Formula  Symmetry  Case  Method  Remark  Result
CuGeSiP3  Cm, No. 8  -  r2SCAN + SOC  The undoped crystal's own electrons and holes change the coefficient by 10 μV/K or more up to 10²⁰ per cm³ at 300 K, up to 10²⁰ at 600 K and up to 10²⁰ at 900 K, and the second set's often at heavier doping and lower temperature too. Those values, of which some even have their sign reversed, hang on the overlap, and on giving electrons and holes the same relaxation time. r2SCAN can close a real gap. HSE06 gives these bands a gap of 0.37 eV  intrinsic thermopower at 300 K -13 μV K⁻¹; intrinsic thermopower at 600 K -27 μV K⁻¹; intrinsic thermopower at 900 K -40 μV K⁻¹
CaScAlSiO6  C2, No. 5  -  DFT (r2SCAN)  -  √⟨u_a²⟩ of O at 298 K 0.078 Å; O rms displacement from equilibrium along b, ⟨u_b²⟩^(1/2), at 298 K 0.082 Å; rms thermal displacement of O atoms parallel to c at 298 K 0.078 Å
Ba3Zr2S7  I4/mmm  electrons  HSE06 + SOC  -  Seebeck coefficient at 600 K and a carrier concentration of 1e+18 cm⁻³ -510 μV K⁻¹; Seebeck coefficient at 600 K and a carrier concentration of 1e+19 cm⁻³ -313 μV K⁻¹; Seebeck coefficient at 600 K and a carrier concentration of 1e+20 cm⁻³ -132 μV K⁻¹
cesium nonachlorodithallate(III)  R-3c, No. 167  -  r2SCAN+rVV10  -  ΔE_f -1.65 eV/atom
LaPdAs  P63/mmc, No. 194  -  HSE06 + SOC  -  number density of carriers of each sign without doping at 300 K 1.4e+20 cm⁻³; number density of carriers of each sign without doping at 600 K 1.8e+20 cm⁻³; number density of carriers of each sign without doping at 900 K 2.5e+20 cm⁻³
MgTi3N  Pm-3m, No. 221  -  DFT (r2SCAN)  -  resistivity temperature coefficient α at 300 K 0.40 % per K; ρ(77 K) 4.1 micro-ohm cm; 8 nm wire resistivity at 300 K along the best of three axes 59 micro-ohm cm; current-weighted electron mean free path at 300 K 4.0 nm; τ_Drude (300 K) 12 fs; Wiedemann–Franz estimate of κ_e at T = 300 K 19 W/(m K)
KLi2As  Pmmn  -  HSE06 + SOC  -  intrinsic σ/τ along the a axis at 900 K 0.0015 ×10¹⁸ per Ω m s; undoped conductivity σ along lattice vector b divided by scattering time τ at 900 K 0.0013 ×10¹⁸ per Ω m s; relaxation-time-normalized electrical conductivity of the undoped crystal parallel to the c axis at 900 K 0.00097 ×10¹⁸ per Ω m s
protactinium tetrabromide  I41/amd, No. 141  -  hybrid DFT (HSE06)  -  electronic part of the relative permittivity (ε_el) 4.39; refractive index 2.10; refractive index anisotropy (Δn) 0.152; reflectance R (hν < E_g) 0.125; high-frequency polarizability α_∞ 19.8 Å³ per formula unit
half-Heusler TiRhBi  -  -  DFT (r2SCAN)  -  α_e 0.293; polaron binding energy for electrons 9.1 meV; electron polaron mass 0.80 m_0; dimensionless Fröhlich hole–phonon coupling constant 0.321; polaron binding energy for holes 10 meV; polaron mass for holes 0.99 m_0
NbCoSi  Pnma, No. 62  -  DFT (r2SCAN)  -  critical temperature for superconductivity with Coulomb parameter μ* = 0.10 0.00 K; critical temperature for superconductivity with Coulomb parameter μ* = 0.16 0.00 K
SbTeI  C2/m  at 600 K  r2SCAN+rVV10  -  median v_g (heat carriers, highest-κ direction) 1.2 km/s; median phonon lifetime (heat-carrying modes, κ_max direction) 3.6 ps
gallium(I) tetrachloroaluminate  Pnna, No. 52  -  r2SCAN+rVV10 and r2SCAN  -  position of the strongest infrared absorption band 476 1/cm; IR intensity of the most intense mode 347 km/mol; combined IR intensity of all vibrational modes 1408 km/mol; highest LO frequency of the IR-active modes 530 1/cm
CdGa4Sb4Se  R3m, No. 160  -  r2SCAN+rVV10  -  pressure dependence ∂ν_i/∂P of the highest-frequency vibration 5.3 cm-1/GPa; −d ln ω_max/d ln V 1.20; minimum mode Grüneisen parameter for frequencies at or above 50 cm-1 0.9; bulk modulus of elasticity 55 GPa
NaBaPdH3  P63/mmc, No. 194  -  DFT (r2SCAN)  -  theoretical smallest valence-to-conduction band separation at the same k-point 2.21 eV
K2Mg(H2P2O7)2·2H2O  P-1, No. 2  conduction electrons  HSE06 + SOC  -  Seebeck coefficient at 300 K and a carrier concentration of 1e+18 cm⁻³ -410 μV K⁻¹; Seebeck coefficient at 300 K and a carrier concentration of 1e+19 cm⁻³ -219 μV K⁻¹; Seebeck coefficient at 300 K and a carrier concentration of 1e+20 cm⁻³ -72 μV K⁻¹
Hg2Mn3O8  C2/m, No. 12  calculated at 600 K  r2SCAN+U  -  cutoff frequency for 50% of the phonon heat transport 59 1/cm; cutoff frequency for 90% of the phonon heat transport 354 1/cm